{"compound": "rhombohedral ordered Mg0.5Hg0.5S", "space_group": "R3m", "method": "PBE+D3", "bulk elastic modulus [GPa]": 59}
{"compound": "cubic Ge5C3", "space_group": "P-43m", "method": "PET-OMat-S (machine-learned potential)", "lowest zone-center optical phonon frequency (negative if imaginary) [cm⁻¹]": 135.6}